First-principles data

Compound & Symmetry & Theory & Average volume per atom [Å³/atom] \\
\hline
cubic SrGeF6 & Fm-3m & r2SCAN+SOC & 18.6 \\
hexagonal ZrOs3B2 (zirconium osmium boride) & P6/mmm & PBEsol & 12.7 \\
hexagonal W-Co-Ni-Al compound W6CoNi3Al6 & P-6 & EAM (force field) & 15.9 \\
Ru2NiCu5 & P3m1 & r2SCAN & 12.1 \\